First-principles data

- (Mg, Si)-codoped w-AlN with Mg on 16.7% and Si on 16.7% of cation sites, (0001)-oriented film at -3% biaxial strain, single Al₃₂Mg₈Si₈N₄₈ special quasirandom structure: DFT-r2SCAN (remark: not checked against measurements) longitudinal sound speed along c at open circuit 11.39 km/s
- (Li, Ti)-codoped w-GaN with Li on 4.17% and Ti on 8.33% of cation sites, no applied stress, one SQS realization with cell contents Ga₄₂Ti₄Li₂N₄₈: DFT-HSE06 (remark: not checked against measurements) longitudinal sound speed along c at open circuit 7.91 km/s
- wurtzite ZnO containing 16.7 at.% magnesium relative to total cations, (0001)-oriented film at +1% biaxial strain, single Zn₄₀Mg₈O₄₈ special quasirandom structure: r2SCAN+rVV10 (remark: not checked against measurements) longitudinal sound speed along c at open circuit 6.45 km/s
- wurtzite Al₀.₇₅Sc₀.₂₅N containing 16.7 at.% lanthanum relative to total cations, no applied stress, one SQS realization with cell contents Al₂₈Sc₁₂La₈N₄₈: r2SCAN+rVV10 longitudinal sound speed along c at open circuit 7.63 km/s